Computed values

orthorhombic BaCu3Ga (space group Imma) by r2SCAN -> mean Bader basin volume (Ba) 27.1 Å³, mean Bader basin volume (Cu) 17.8 Å³, mean Bader basin volume (Ga) 20.3 Å³
La3Cu2Al7 (space group R-3m) by r2SCAN -> mean Bader basin volume (La) 23.0 Å³, mean Bader basin volume (Cu) 21.3 Å³, mean Bader basin volume (Al) 18.3 Å³
monoclinic (ClO2)RhF5 (space group P21/c) by r2SCAN+rVV10 -> mean Bader basin volume (Rh) 10.5 Å³, mean Bader basin volume (Cl) 9.9 Å³, mean Bader basin volume (O) 14.9 Å³, mean Bader basin volume (F) 13.3 Å³
rhombohedral Ti3Nb2Ga2 (space group R-3m) by r2SCAN -> mean Bader basin volume (Ti) 12.0 Å³, mean Bader basin volume (Nb) 19.6 Å³, mean Bader basin volume (Ga) 20.6 Å³
B18H16S2 (space group P21/c) by r2SCAN+rVV10 -> mean Bader basin volume (B) 6.8 Å³, mean Bader basin volume (H) 11.6 Å³, mean Bader basin volume (S) 25.5 Å³
Ca2GeO4 (space group Pnma) by r2SCAN -> mean Bader basin volume (Ca) 12.2 Å³, mean Bader basin volume (Ge) 8.3 Å³, mean Bader basin volume (O) 17.1 Å³
PbY2I2 (space group P-3m1) by r2SCAN+rVV10 -> mean Bader basin volume (Pb) 43.8 Å³, mean Bader basin volume (Y) 17.2 Å³, mean Bader basin volume (I) 49.4 Å³
monoclinic KBeVTe3 (space group P21/m) by r2SCAN+rVV10 -> mean Bader basin volume (K) 22.0 Å³, mean Bader basin volume (Be) 3.0 Å³, mean Bader basin volume (V) 12.3 Å³, mean Bader basin volume (Te) 43.1 Å³